monoclinic Pt8Ga2Sb (C2/m) | r²SCAN | reflectance (450 nm): 51 % | reflectance (550 nm): 55 % | reflectance (633 nm): 58 % | reflectance (650 nm): 59 %
monoclinic Sr4N2BrCl (P2/m) | r²SCAN | volume: 23.8 Å³ per atom
RbAcCuO3 (C2/m) | r²SCAN | nearest neighbours (Cu–O): 1.92 Å | nearest neighbours (Ac–O): 2.51 Å | nearest neighbours (Rb–O): 2.89 Å
SrLaAlS4 (P21/m) | r²SCAN | volume: 24.8 Å³ per atom